[r²SCAN ΔSCF on r²SCAN+rVV10 geometries] α-cristobalite-type SiO2(101) with 4.9 CH3/nm² attached to surface silicon atoms, O atom (in O4Ru; bonded to Ru; one of 2 alike) of reacted RuO4 (turned into CH3O4Ru (with CH3 from the slab, on Si)), surface coverage 0.61 nm⁻² (remark: not checked against measurements; other products may be lower; less sure, as electrons probably drifted into a level that the hole pulls down): chemical shift ΔEb of the oxygen 1s binding energy relative to oxygen bonded to ruthenium in RuO4 vapour = -2.39 eV, electronic relaxation part of the oxygen 1s XPS shift, referenced to O attached to Ru in RuO4 vapour = -1.37 eV
[optB88-vdW//rev-vdW-DF2] reaction CoCp(CO)2* → CoCp(CO)* + CO* on Si-terminated CoSi2(111) precovered with 8.1 Cl per nm², surface cell area 1.49 nm² (remark: the same calculation in rev-vdW-DF2 missed its lab check on clean surfaces' barriers; the surface itself rearranges; it binds differently on the clean surface): transition-state destabilisation relative to the clean surface, both energies referenced to the gas (positive = less stable) = 1.25 eV